Calculated properties

compound, symmetry, case, method, remark, result
Ac2 La1 Na3 Te6, C2/m, -, TM, -, mean atomic volume 34.8 Å3/atom
Al1 In2 Mg1, F222, -, PET-OMat-S (machine-learned potential), -, mean atomic volume 22.8 Å3/atom
Pt1 S1 Si1, Pca21, -, r2SCAN meta-GGA, -, mean atomic volume 16.3 Å3/atom
Co1 Ti5, Cmmm, -, DFT (PBEsol), without LO-TO splitting, highest-frequency Γ mode without LO–TO splitting 279 1/cm
Au1 Ca1 Sb1 Sr1, F-43m, "uniaxially strained by +1.5% along [100], zero transverse strain", DFT (PBEsol), -, calculated band-gap energy 0.36 eV
Ga1 In3 S4, R3m, -, r²SCAN+D3(BJ), -, mass density 4.480 g/cm^3; average distance from each atom to its closest neighbor 2.476 angstrom; cell length a 3.793 angstrom; lattice constant c 48.41 angstrom; mean distance between the sulfur site and the 3 closest atoms 2.476 angstrom
In4N3Sb, Pm, -, GAM, -, enthalpy of formation 0.51 eV atom⁻¹
Al4 Hf2 La1, I4/mmm, -, r2SCAN meta-GGA, -, mean atomic volume 21.1 Å3/atom
Hf2 N1 Zn1, R-3m, ε_biax = +2.4% in the (0001) plane, DFT (PBEsol), -, "DOS near EF (about ±0.2 eV) 0.398 states/eV per atom; mean magnitude of the group velocity on the Fermi surface 4.446 10⁵ m/s; strain energy 15.13 meV atom⁻¹; average in-plane normal stress (+ tensile, − compressive) 6.712 GPa"
Sn5Si2C, P3m1, at 2 GPa, HSE06 hybrid DFT, -, mean atomic volume 25.2 Å3/atom
YAg2Si2, I4/mmm, -, BEEF-vdW, -, mean atomic volume 18.8 Å3/atom
Bi1 La1 Na2 Se4, P2/m, -, LDA (VWN), -, orientationally averaged effective hole mass (harmonic average) 0.480 m_0
Cl4 Po1 Te3, Cm, -, r²SCAN+D3(BJ), -, "Γ-point frequency of the computational cell's topmost phonon branch 300.5 1/cm; energy of mixing ΔE_mix (reference states: PoCl and TeCl, both in space group C2/m) -2.033 meV atom⁻¹"
Ir1 Y1 Zn1, Cmcm, -, PET-OMAD-S (machine-learned potential), without LO-TO splitting, highest-frequency Γ mode without LO–TO splitting 209 1/cm
Ta3RuN4, P-6m2, -, HSE06 hybrid DFT, doubtful: it includes the strain energy of another functional's geometry, enthalpy of formation -0.62 eV atom⁻¹
Cd4 S2 Se1 Te1, Amm2, -, DFT (PBEsol), -, wavenumber of the lowest-lying optical phonon at the Brillouin zone centre (negative if imaginary) 29.60 1/cm